Relaxed structures from a DFT study of these cases:
- an O vacancy with added H near the interface of orthorhombic HfO2(100) on amorphous SiO2
- an O vacancy near the interface of orthorhombic HfO2(100) on amorphous SiO2

They can include metastable forms and reference structures, such as a clean host or a free molecule. Learned potentials proposed many of the starting structures, and made any amorphous part.

A periodic cell (HHf50O173Si37, charge +3), relaxed in r2SCAN:
261
Lattice="11.2608 0 0 0.0512 11.2991 0 0 0 25.829" pbc="T T T"
O 11.142 10.237 0.038
O 6.701 1.071 0.123
O 2.846 6.015 0.137
O 4.92 7.655 0.194
O 9.261 1.887 0.295
O 0.317 6.744 0.308
O 7.225 8.838 0.268
O 4.843 4.123 0.434
O 2.436 10.913 0.384
Hf 2.415 1.832 0.92
Hf 9.07 4.091 0.919
Hf 1.074 4.934 0.896
Hf 3.53 9.268 1.016
Hf 11.238 8.565 1.149
Hf 4.602 5.882 1.23
Hf 6.796 10.685 1.225
Hf 5.886 2.77 1.33
Hf 10.423 0.602 1.421
Hf 8.189 7.367 1.372
O 4.225 1.579 1.792
O 10.861 3.679 1.841
O 8.75 10.688 1.754
O 6.536 6.168 1.864
O 1.838 8.414 1.88
O 7.676 3.306 2.407
O 2.027 3.387 2.433
O 5.318 10.057 2.39
O 0.941 1.085 2.473
O 9.888 7.888 2.529
O 8.854 5.572 2.57
O 4.151 7.882 2.617
O 6.48 1.002 2.715
O 3.252 5.567 2.655
O 10.997 10.175 2.676
O 0.729 6.096 2.954
O 7.481 8.6 3.001
O 9.772 1.602 3.132
O 5.304 3.93 3.065
O 3.009 10.669 3.062
Hf 4.593 0.504 3.573
Hf 0.271 2.829 3.582
Hf 7.024 5.076 3.6
Hf 2.409 7.294 3.563
Hf 9.23 9.645 3.671
Hf 5.621 8.555 3.914
Hf 7.927 1.79 3.985
Hf 3.424 4.043 3.974
Hf 10.263 6.267 3.975
Hf 1.251 10.832 3.966
O 3.473 1.94 4.488
O 10.297 4.199 4.524
O 5.802 6.483 4.481
O 1.243 8.734 4.504
O 8.065 11.032 4.532
O 7.284 3.536 5.044
O 9.533 8.061 5.029
O 5.041 10.304 5.008
O 0.499 1.288 5.076
O 2.743 5.8 5.105
O 1.663 3.538 5.207
O 8.422 5.792 5.198
O 3.92 8.048 5.225
O 6.142 1.276 5.298
O 10.66 10.332 5.275
O 4.653 4.237 5.731
O 0.148 6.487 5.741
O 6.91 8.773 5.686
O 9.121 1.989 5.793
O 2.417 11.033 5.759
Hf 2.291 1.789 6.24
Hf 9.077 4.052 6.232
Hf 4.569 6.318 6.21
Hf 0.074 8.582 6.225
Hf 6.827 10.823 6.227
Hf 8.082 7.385 6.535
Hf 10.336 0.605 6.606
Hf 5.847 2.858 6.586
Hf 1.376 5.116 6.604
Hf 3.618 9.624 6.561
O 6.395 6.191 7.131
O 1.912 8.453 7.109
O 4.106 1.738 7.192
O 10.896 3.956 7.19
O 8.637 10.789 7.19
O 9.851 7.922 7.61
O 5.363 10.198 7.618
O 0.835 1.138 7.719
O 7.613 3.407 7.687
O 3.173 5.618 7.677
O 8.746 5.634 7.82
O 4.272 7.932 7.833
O 6.502 1.122 7.924
O 2.011 3.368 7.87
O 11.015 10.169 7.862
O 7.492 8.526 8.328
O 5.3 3.895 8.432
O 0.78 6.218 8.378
O 3.013 10.746 8.394
O 9.744 1.747 8.496
Hf 2.515 7.416 8.813
Hf 9.191 9.674 8.839
Hf 4.687 0.593 8.866
Hf 0.201 2.876 8.868
Hf 6.927 5.192 8.871
Hf 10.152 6.369 9.1
Hf 7.847 1.903 9.218
Hf 3.471 4.035 9.213
Hf 5.673 8.646 9.244
Hf 1.191 10.841 9.235
O 5.652 6.544 9.7
O 1.269 8.761 9.659
O 10.319 4.308 9.877
O 3.517 1.905 9.97
O 8.291 11.242 9.993
O 2.749 5.797 10.197
O 9.571 8.085 10.169
O 5.103 10.408 10.197
O 0.478 1.297 10.435
O 7.401 3.649 10.407
O 8.358 5.988 10.393
O 10.677 10.266 10.421
O 1.672 3.508 10.485
O 6.164 1.465 10.562
O 3.857 8.135 10.567
O 6.945 8.928 10.926
O 4.627 4.271 11.026
O 11.242 6.492 11.035
H 10.262 2.409 11.126
O 2.296 10.881 11.16
Hf 0.131 8.508 11.341
O 9.326 2.247 11.357
Hf 4.457 6.36 11.438
Hf 2.283 1.608 11.488
Hf 9.006 4.43 11.532
Hf 1.306 5.152 11.558
Hf 6.569 10.936 11.613
Hf 9.735 0.244 11.674
Hf 8.184 7.643 11.845
Hf 5.959 3.06 12.052
O 6.374 6.344 12.159
Hf 3.31 9.44 12.323
O 10.911 4.025 12.441
O 1.734 8.26 12.358
O 8.251 10.934 12.599
O 9.835 8.596 12.749
O 2.732 5.887 12.793
O 3.461 1.105 13.01
O 8.838 5.92 13.012
O 5.101 10.382 13.044
O 6.059 1.281 13.071
O 1.945 3.331 13.235
O 7.558 3.87 13.153
O 4.565 7.629 13.208
O 10.834 10.889 13.218
O 4.649 3.478 13.518
O 7.235 8.272 13.539
Si 6.083 7.185 13.592
Si 4.779 0.538 13.792
Si 0.421 3.797 13.846
Si 10.26 9.585 14.031
Si 7.872 5.185 14.16
O 2.746 9.817 14.199
Si 3.3 3.487 14.345
O 0.733 5.344 14.274
Si 2.258 6.028 14.397
O 11.081 2.589 14.641
O 6.52 5.987 14.631
O 0.262 8.852 14.695
O 3.14 4.903 15.115
O 9.1 9.69 15.139
O 2.317 7.393 15.175
Si 1.808 8.948 15.176
O 4.785 0.682 15.406
O 2.912 2.365 15.431
O 8.794 4.972 15.452
O 0.376 0.299 15.934
Si 11.054 1.787 16.074
O 9.491 1.678 16.434
Si 4.119 1.834 16.388
O 9.471 7.384 16.379
O 5.066 3.155 16.535
Si 9.133 8.968 16.612
Si 9.421 5.81 16.733
O 1.73 9.513 16.698
O 10.837 5.085 17.045
O 0.605 2.714 17.116
Si 0.519 10.498 17.153
O 7.502 3.093 17.3
O 7.711 9.129 17.397
O 10.374 9.696 17.376
Si 8.724 2.177 17.77
Si 6.046 3.578 17.765
O 3.655 1.398 17.873
Si 11.122 3.822 18.049
O 8.619 5.578 18.087
O 6.09 5.149 18.171
O 0.75 0.083 18.475
O 8.181 0.893 18.559
O 9.786 3.078 18.611
Si 7.035 8.902 18.885
O 5.578 2.703 19.036
Si 7.337 5.809 19.021
O 5.423 9.022 19.151
Si 4.251 1.833 19.35
O 0.774 4.27 19.273
O 7.318 7.38 19.303
O 1.28 6.859 19.631
Si 8.435 0.087 19.935
O 7.743 9.961 19.876
O 0.589 9.348 19.95
Si 0.326 10.925 19.961
O 4.69 0.51 20.133
O 10.04 11.186 20.185
Si 1.192 5.399 20.327
O 3.303 2.663 20.384
O 7.504 5.053 20.431
O 3.071 8.687 20.412
Si 1.534 8.198 20.514
Si 4.675 8.75 20.585
O 2.653 5.109 20.923
O 1.057 0.432 21.099
O 7.919 0.998 21.138
O 5.108 4.36 21.167
O 5.193 7.393 21.308
Si 3.598 3.915 21.409
O 0.179 5.471 21.597
Si 4.701 0.144 21.716
Si 6.598 4.62 21.698
O 5.075 9.873 21.689
O 1.002 7.919 22.028
O 7.213 3.274 22.317
O 3.29 0.403 22.403
Si 7.233 1.675 22.394
Si 1.719 0.648 22.535
O 5.759 1.039 22.546
O 6.492 5.763 22.844
Si 0.415 6.585 22.756
Si 5.458 7.009 22.857
O 3.42 3.68 23.014
O 1.43 2.128 23.133
O 4.069 6.697 23.619
O 10.322 6.716 23.627
O 1.22 10.881 23.644
O 8.11 1.369 23.737
O 6.172 8.214 23.706
O 1.578 6.199 23.807
Si 2.552 2.844 24.092
Si 2.786 6.941 24.598
O 3.349 1.744 24.958
O 2.61 8.468 25.13
Si 7.906 1.901 25.219
Si 10.125 6.411 25.214
Si 5.866 8.681 25.194
Si 1.133 11.068 25.222
O 1.885 3.565 25.458
O 10.624 4.753 25.479
O 7.411 3.401 25.596
O 5.188 10.103 25.594
O 0.588 1.237 25.767
O 8.587 5.867 25.793
O 9.629 7.964 25.807

A periodic cell (HHf50O173Si37, charge +1), relaxed in r2SCAN:
261
Lattice="11.2608 0 0 0.0512 11.2991 0 0 0 25.829" pbc="T T T"
O 9.637 7.972 -0.002
O 11.155 10.23 0.044
O 6.702 1.071 0.141
O 2.861 6.012 0.167
O 4.927 7.642 0.211
O 9.264 1.896 0.303
O 0.328 6.756 0.328
O 7.229 8.84 0.267
O 4.846 4.129 0.438
O 2.446 10.914 0.4
Hf 2.408 1.84 0.942
Hf 9.069 4.106 0.948
Hf 1.08 4.945 0.94
Hf 3.537 9.275 1.063
Hf 11.242 8.572 1.181
Hf 4.61 5.874 1.277
Hf 6.799 10.684 1.252
Hf 10.422 0.61 1.441
Hf 5.879 2.78 1.357
Hf 8.19 7.376 1.395
O 4.223 1.583 1.793
O 10.861 3.677 1.849
O 8.752 10.696 1.757
O 6.548 6.174 1.873
O 1.843 8.415 1.892
O 7.674 3.311 2.425
O 2.02 3.391 2.435
O 5.311 10.053 2.4
O 0.945 1.087 2.471
O 9.886 7.896 2.549
O 8.857 5.579 2.574
O 4.15 7.878 2.637
O 6.47 1.005 2.729
O 3.232 5.564 2.671
O 10.993 10.185 2.686
O 0.723 6.098 2.954
O 7.476 8.621 3
O 9.766 1.606 3.134
O 5.297 3.962 3.055
O 3.01 10.665 3.057
Hf 4.589 0.507 3.601
Hf 0.265 2.832 3.609
Hf 7.03 5.087 3.633
Hf 2.411 7.295 3.601
Hf 9.234 9.653 3.706
Hf 7.92 1.799 4.018
Hf 3.42 4.048 4.009
Hf 10.263 6.272 4.003
Hf 5.625 8.559 3.95
Hf 1.253 10.832 3.988
O 3.468 1.947 4.476
O 10.291 4.206 4.525
O 5.795 6.49 4.477
O 1.234 8.736 4.507
O 8.064 11.043 4.543
O 9.525 8.069 5.042
O 5.038 10.313 5.025
O 0.496 1.286 5.06
O 7.272 3.549 5.061
O 2.731 5.8 5.118
O 1.661 3.534 5.213
O 8.424 5.801 5.197
O 3.916 8.048 5.236
O 6.145 1.288 5.313
O 10.664 10.333 5.284
O 4.649 4.239 5.73
O 0.15 6.495 5.737
O 6.907 8.785 5.693
O 9.114 2 5.788
O 2.428 11.036 5.751
Hf 4.559 6.317 6.246
Hf 2.28 1.793 6.27
Hf 9.065 4.064 6.27
Hf 0.066 8.587 6.261
Hf 6.824 10.846 6.268
Hf 10.318 0.617 6.63
Hf 5.843 2.866 6.644
Hf 1.357 5.109 6.637
Hf 8.081 7.395 6.568
Hf 3.624 9.631 6.593
O 6.392 6.196 7.109
O 1.909 8.49 7.121
O 4.108 1.719 7.18
O 10.89 3.94 7.179
O 8.63 10.776 7.198
O 9.85 7.924 7.625
O 0.834 1.128 7.665
O 7.612 3.416 7.716
O 3.152 5.628 7.685
O 5.38 10.2 7.651
O 8.739 5.651 7.808
O 4.269 7.933 7.832
O 1.989 3.37 7.896
O 10.983 10.167 7.866
O 6.508 1.139 7.952
O 0.767 6.225 8.348
O 7.492 8.519 8.338
O 5.242 3.925 8.422
O 3.046 10.754 8.388
O 9.737 1.715 8.466
Hf 2.513 7.388 8.846
Hf 4.709 0.636 8.896
Hf 0.182 2.878 8.929
Hf 6.918 5.197 8.891
Hf 9.17 9.693 8.895
Hf 10.155 6.366 9.132
Hf 1.209 10.79 9.179
Hf 7.895 1.931 9.336
Hf 3.413 4.054 9.3
Hf 5.67 8.654 9.265
O 1.231 8.73 9.633
O 5.658 6.569 9.673
O 10.242 4.307 9.801
O 3.492 1.942 9.942
O 8.229 11.216 10.018
O 2.715 5.815 10.243
O 9.579 8.098 10.188
O 5.106 10.431 10.246
O 0.512 1.213 10.251
O 7.271 3.702 10.395
O 8.368 5.961 10.382
O 1.592 3.514 10.546
O 3.865 8.172 10.523
O 10.67 10.295 10.45
O 6.107 1.468 10.562
O 6.997 8.953 10.925
O 4.624 4.291 11.034
O 11.269 6.501 11
O 2.242 10.842 11.118
O 9.065 2.195 11.201
Hf 4.436 6.391 11.432
Hf 0.167 8.518 11.366
Hf 2.234 1.582 11.473
Hf 9.005 4.283 11.493
Hf 6.644 10.963 11.544
Hf 10.13 0.524 11.662
Hf 1.229 5.188 11.847
Hf 8.229 7.579 11.82
Hf 5.893 3.075 12.088
O 6.372 6.394 12.129
O 1.824 8.266 12.315
Hf 3.366 9.509 12.309
O 10.819 3.937 12.453
O 8.418 11.114 12.639
O 2.999 5.782 12.811
O 9.885 8.453 12.799
O 3.498 0.942 12.911
O 8.803 5.863 12.972
O 6.114 1.272 13.071
O 1.887 3.181 13.144
O 4.602 7.746 13.147
O 5.232 10.353 13.053
Si 0.224 2.611 13.168
O 7.458 3.862 13.184
O 10.914 10.729 13.187
O 4.509 3.383 13.544
Si 6.097 7.257 13.545
O 7.293 8.301 13.515
H 8.358 11.018 13.601
O 0.768 5.856 13.718
Si 4.828 0.511 13.752
Si 10.371 9.448 14.027
Si 7.826 5.196 14.124
O 2.785 9.842 14.194
Si 3.107 3.441 14.321
Si 2.243 6.084 14.296
O 6.489 6.046 14.593
O 11.042 2.506 14.692
O 0.358 8.763 14.752
O 2.801 4.806 15.122
O 9.194 9.686 15.124
O 2.534 7.393 15.167
Si 1.926 8.901 15.173
O 4.814 0.688 15.371
O 2.843 2.271 15.41
O 8.703 4.986 15.452
O 0.41 0.25 15.98
Si 11.044 1.727 16.101
Si 4.098 1.826 16.329
O 9.483 7.376 16.359
O 9.481 1.559 16.5
O 5.006 3.179 16.489
Si 9.193 8.958 16.606
Si 9.408 5.793 16.683
O 1.83 9.468 16.703
O 10.813 5.053 16.998
O 0.557 2.648 17.182
O 7.465 3.083 17.208
Si 0.61 10.432 17.161
O 7.766 9.157 17.392
O 10.451 9.639 17.388
Si 6.019 3.598 17.685
O 3.684 1.382 17.836
Si 8.666 2.173 17.754
Si 11.07 3.812 18.029
O 6.094 5.17 18.095
O 8.632 5.599 18.07
O 0.952 11.261 18.508
O 8.024 0.965 18.601
O 9.708 3.1 18.589
Si 7.051 8.918 18.865
O 5.562 2.76 18.989
Si 7.329 5.816 18.967
O 5.435 9.052 19.142
Si 4.262 1.853 19.301
O 0.686 4.293 19.274
O 7.297 7.386 19.269
O 1.245 6.876 19.653
Si 8.412 0.114 19.915
O 7.764 9.962 19.872
Si 0.325 10.92 19.961
O 10.042 11.278 19.987
O 4.738 0.552 20.108
O 0.498 9.336 20.1
O 3.295 2.661 20.341
Si 1.15 5.403 20.325
O 7.464 5.06 20.382
O 3.051 8.717 20.363
Si 1.524 8.202 20.549
Si 4.658 8.777 20.564
O 2.619 5.09 20.891
O 0.973 0.452 21.135
O 7.972 0.941 21.207
O 5.076 4.366 21.156
O 5.16 7.424 21.307
Si 3.568 3.902 21.387
O 0.171 5.474 21.624
Si 4.691 0.181 21.689
Si 6.574 4.627 21.658
O 5.04 9.905 21.67
O 1.089 7.882 22.082
O 3.265 0.458 22.336
O 7.207 3.277 22.256
Si 7.235 1.681 22.399
Si 1.694 0.668 22.544
O 5.754 1.055 22.535
O 6.483 5.777 22.8
Si 0.446 6.565 22.798
Si 5.441 7.019 22.853
O 3.389 3.664 22.991
O 1.395 2.142 23.147
O 4.064 6.682 23.622
O 10.347 6.73 23.653
O 6.152 8.219 23.712
O 1.251 10.884 23.659
O 8.094 1.41 23.754
O 1.595 6.156 23.85
Si 2.53 2.851 24.104
Si 2.798 6.933 24.631
O 3.328 1.741 24.951
O 2.624 8.462 25.14
Si 7.901 1.915 25.249
Si 10.136 6.42 25.242
Si 5.859 8.676 25.213
Si 1.145 11.067 25.241
O 1.884 3.575 25.472
O 10.629 4.766 25.504
O 7.406 3.413 25.619
O 5.185 10.098 25.609
O 0.589 1.236 25.77
O 8.591 5.878 25.801

A periodic cell (HHf50O173Si37, charge +1), relaxed in r2SCAN:
261
Lattice="11.2608 0 0 0.0512 11.2991 0 0 0 25.829" pbc="T T T"
O 11.151 10.231 0.035
O 6.7 1.072 0.133
O 2.853 6.014 0.162
O 4.921 7.647 0.209
O 9.265 1.895 0.292
O 0.323 6.756 0.314
O 7.226 8.842 0.261
O 4.848 4.133 0.419
O 2.441 10.916 0.388
Hf 2.405 1.841 0.933
Hf 9.068 4.104 0.935
Hf 1.075 4.947 0.932
Hf 3.536 9.284 1.061
Hf 11.242 8.573 1.17
Hf 6.801 10.685 1.244
Hf 5.878 2.782 1.341
Hf 4.609 5.874 1.266
Hf 10.423 0.611 1.431
Hf 8.189 7.378 1.387
O 8.753 10.698 1.746
O 4.222 1.587 1.78
O 10.86 3.676 1.836
O 6.546 6.179 1.862
O 1.842 8.417 1.881
O 7.672 3.313 2.408
O 2.019 3.393 2.425
O 5.312 10.054 2.39
O 0.948 1.088 2.458
O 9.887 7.897 2.537
O 8.857 5.581 2.562
O 4.148 7.883 2.632
O 6.469 1.008 2.718
O 3.233 5.567 2.661
O 10.995 10.187 2.677
O 0.724 6.099 2.938
O 5.297 3.967 3.038
O 7.478 8.625 2.989
O 3.013 10.668 3.041
O 9.768 1.61 3.121
Hf 4.591 0.51 3.59
Hf 0.267 2.833 3.599
Hf 7.031 5.09 3.62
Hf 2.411 7.297 3.591
Hf 9.237 9.655 3.696
Hf 5.626 8.563 3.941
Hf 7.921 1.804 4.003
Hf 3.422 4.052 3.997
Hf 10.265 6.275 3.991
Hf 1.256 10.835 3.978
O 3.478 1.952 4.465
O 10.295 4.21 4.509
O 5.799 6.495 4.465
O 1.239 8.74 4.495
O 8.069 11.048 4.529
O 0.502 1.288 5.041
O 7.275 3.552 5.043
O 9.53 8.072 5.028
O 5.042 10.319 5.016
O 2.737 5.805 5.105
O 1.667 3.536 5.203
O 8.428 5.805 5.184
O 3.921 8.057 5.23
O 6.153 1.291 5.303
O 10.674 10.333 5.277
O 4.653 4.245 5.716
O 0.162 6.501 5.719
O 6.912 8.792 5.678
O 2.437 11.04 5.738
O 9.12 2.006 5.768
Hf 4.565 6.326 6.232
Hf 0.076 8.588 6.25
Hf 2.292 1.795 6.262
Hf 9.071 4.066 6.254
Hf 6.833 10.85 6.257
Hf 10.322 0.624 6.617
Hf 5.838 2.867 6.631
Hf 1.365 5.114 6.624
Hf 8.087 7.403 6.552
Hf 3.633 9.643 6.589
O 6.396 6.21 7.094
O 1.917 8.501 7.111
O 4.115 1.722 7.178
O 10.899 3.96 7.159
O 8.64 10.774 7.175
O 0.84 1.129 7.637
O 9.86 7.923 7.601
O 5.391 10.207 7.644
O 7.609 3.428 7.693
O 3.162 5.635 7.673
O 8.738 5.656 7.791
O 4.281 7.946 7.825
O 6.511 1.147 7.944
O 1.998 3.376 7.888
O 10.985 10.176 7.876
O 0.781 6.239 8.331
O 7.504 8.531 8.322
O 9.745 1.743 8.428
O 5.249 3.938 8.409
O 3.057 10.764 8.392
Hf 2.533 7.392 8.827
Hf 4.734 0.629 8.916
Hf 0.189 2.877 8.912
Hf 6.914 5.213 8.874
Hf 9.179 9.697 8.885
Hf 10.164 6.361 9.098
Hf 1.213 10.805 9.18
Hf 7.895 1.957 9.302
Hf 3.424 4.06 9.291
Hf 5.682 8.682 9.261
O 1.254 8.732 9.623
O 5.662 6.586 9.664
O 10.248 4.316 9.777
O 3.534 1.959 9.952
O 8.303 11.258 9.953
O 0.562 1.232 10.204
O 2.724 5.826 10.233
O 9.602 8.094 10.162
O 5.149 10.441 10.252
O 7.271 3.73 10.379
O 8.373 5.979 10.362
O 1.609 3.524 10.536
O 3.874 8.189 10.525
O 10.713 10.29 10.508
O 6.17 1.467 10.585
O 7.031 8.963 10.901
O 4.634 4.304 11.026
O 11.267 6.472 10.984
O 9.079 2.237 11.136
O 2.267 10.85 11.117
Hf 0.194 8.473 11.324
Hf 4.446 6.4 11.422
Hf 2.242 1.592 11.451
Hf 9.011 4.312 11.467
Hf 9.94 0.511 11.63
Hf 6.734 10.962 11.634
Hf 1.247 5.176 11.834
Hf 8.229 7.592 11.789
Hf 5.908 3.076 12.072
O 6.383 6.402 12.114
O 1.828 8.275 12.315
Hf 3.383 9.523 12.294
O 10.819 3.934 12.437
O 8.48 11.054 12.551
O 3.004 5.794 12.8
O 9.891 8.534 12.752
O 3.488 0.956 12.921
O 8.823 5.887 12.966
O 6.115 1.29 13.087
O 1.887 3.199 13.131
O 4.613 7.752 13.147
O 5.221 10.364 13.068
Si 0.22 2.615 13.159
O 7.481 3.876 13.161
O 10.908 10.782 13.384
O 4.514 3.394 13.533
Si 6.112 7.261 13.533
O 7.307 8.304 13.488
O 0.769 5.86 13.704
Si 4.827 0.529 13.756
H 0.334 11.16 13.961
Si 7.846 5.205 14.111
Si 10.259 9.377 14.085
O 2.703 9.871 14.172
Si 3.113 3.45 14.308
Si 2.243 6.089 14.28
O 6.508 6.053 14.581
O 11.069 2.523 14.699
O 0.308 8.756 14.761
O 2.808 4.818 15.11
O 2.518 7.403 15.154
Si 1.891 8.896 15.16
O 9.115 9.589 15.18
O 4.796 0.693 15.377
O 2.84 2.29 15.408
O 8.707 4.984 15.451
O 0.394 0.247 15.936
Si 11.043 1.743 16.104
Si 4.089 1.833 16.332
O 9.509 7.338 16.437
O 9.486 1.565 16.497
O 5.007 3.178 16.508
Si 9.403 5.75 16.714
Si 9.173 8.91 16.668
O 1.799 9.471 16.69
O 10.803 5 17.023
O 0.57 2.62 17.204
O 7.468 3.063 17.239
Si 0.583 10.435 17.151
O 10.429 9.649 17.397
O 7.754 9.105 17.451
Si 6.019 3.576 17.711
O 3.664 1.384 17.837
Si 8.666 2.141 17.767
Si 11.069 3.771 18.061
O 6.089 5.144 18.139
O 8.621 5.55 18.096
O 0.848 0.001 18.478
O 8.043 0.904 18.584
O 9.714 3.048 18.62
Si 7.044 8.876 18.92
O 5.564 2.72 19.004
Si 7.331 5.78 19.008
O 5.428 9.006 19.163
Si 4.249 1.832 19.306
O 0.688 4.254 19.3
O 7.31 7.348 19.329
O 1.224 6.848 19.642
Si 8.405 0.087 19.928
O 7.742 9.94 19.917
Si 0.321 10.915 19.946
O 0.529 9.332 20.024
O 10.032 11.23 20.034
O 4.706 0.519 20.107
O 3.292 2.651 20.347
Si 1.148 5.382 20.333
O 7.479 5.017 20.418
O 3.044 8.669 20.367
Si 1.509 8.181 20.526
Si 4.645 8.739 20.581
O 2.626 5.088 20.886
O 0.989 0.436 21.114
O 7.961 0.962 21.185
O 5.079 4.354 21.16
O 5.16 7.392 21.321
Si 3.569 3.897 21.386
O 0.172 5.457 21.631
Si 4.678 0.153 21.689
Si 6.571 4.604 21.688
O 5.017 9.875 21.678
O 1.034 7.892 22.053
O 3.26 0.444 22.346
O 7.183 3.255 22.302
Si 7.227 1.657 22.406
Si 1.689 0.661 22.535
O 5.752 1.016 22.53
O 6.48 5.757 22.824
Si 0.429 6.57 22.79
Si 5.442 7.001 22.869
O 3.383 3.664 22.989
O 1.39 2.138 23.13
O 4.063 6.673 23.633
O 10.331 6.728 23.643
O 1.234 10.882 23.647
O 6.153 8.21 23.712
O 8.095 1.372 23.752
O 1.589 6.181 23.834
Si 2.521 2.847 24.096
Si 2.792 6.94 24.631
O 3.32 1.738 24.94
O 2.621 8.47 25.134
Si 7.902 1.907 25.239
Si 10.129 6.421 25.234
Si 5.856 8.678 25.21
Si 1.14 11.067 25.231
O 1.877 3.575 25.461
O 10.626 4.768 25.492
O 7.409 3.408 25.598
O 5.184 10.101 25.6
O 0.586 1.237 25.758
O 8.586 5.878 25.792
O 9.633 7.973 25.818
